Calculated properties

At the PBE+D3(BJ) level, AsBrV in P3m1 (uniaxial strain ε = -2% along [1-100]) shows a net moment of 0.22 μB/atom.
At the r2SCAN meta-GGA level, CrGeO5Pb in C2/c shows a net moment of 0.25 μB/atom.